Crystal & Symmetry & Functional & Result \\
\hline
triclinic C₁₈H₃₄CoN₄O₁₄ & P1̄ & r²SCAN+rVV10 & VB1–VB2 splitting in the spin channel of the VBM 0.03 eV; energy spacing ΔE between the α- and β-spin valence-band tops 0.61 eV \\
triclinic SrMgCr(PO₄)₂ & P1̄ & r²SCAN+U & VB1–VB2 splitting in the spin channel of the VBM 0.92 eV \\
monoclinic TlGa₂UBr₈ & P2/m & r²SCAN+rVV10 & VB1–VB2 splitting in the spin channel of the VBM 0.10 eV \\
monoclinic Ba₂LaWO₆ & C2/m & r²SCAN+U & VB1–VB2 splitting in the spin channel of the VBM 2.33 eV \\
monoclinic Tl₃PuCl₆ & P2₁/c & r²SCAN+rVV10 & VB1–VB2 splitting in the spin channel of the VBM 0.00 eV; energy spacing ΔE between the α- and β-spin valence-band tops 1.77 eV \\
triclinic Sr₂CrPuO₆ & P1̄ & r²SCAN+U & VB1–VB2 splitting in the spin channel of the VBM 0.00 eV \\
tetragonal Na₃MoH₈ & I4̄2m & r²SCAN & VB1–VB2 splitting in the spin channel of the VBM 1.30 eV \\
La3PuO7 & Cmcm & r²SCAN & VB1–VB2 splitting in the spin channel of the VBM 0.07 eV \\
rhombohedral K₃Na₈Fe(NO₃)₂(SO₄)₆·6H₂O & R3̄ & r²SCAN+U+rVV10 & VB1–VB2 splitting in the spin channel of the VBM 0.00 eV; energy spacing ΔE between the α- and β-spin valence-band tops 0.00 eV \\
trigonal PaVSiO₆ & P312 & r²SCAN & VB1–VB2 splitting in the spin channel of the VBM 0.00 eV \\
Ag2CuMnO4 & P2/m & r²SCAN+U & VB1–VB2 splitting in the spin channel of the VBM 0.32 eV \\
monoclinic C₆H₁₄Mn₂N₂O₁₀P₂ & P2₁/c & r²SCAN+rVV10 & VB1–VB2 splitting in the spin channel of the VBM 0.00 eV \\
Sr2CuTaO6 & Fm-3m & r²SCAN & VB1–VB2 splitting in the spin channel of the VBM 0.00 eV \\
rhombohedral Li₃Y₃MnS₈ & R3̄m & r²SCAN & VB1–VB2 splitting in the spin channel of the VBM 0.00 eV \\
orthorhombic Cs₂VAs₂ & Ibam & r²SCAN+rVV10 & VB1–VB2 splitting in the spin channel of the VBM 0.10 eV \\
Yb(SeO3)Cl & Pnma & r²SCAN & VB1–VB2 splitting in the spin channel of the VBM 0.00 eV \\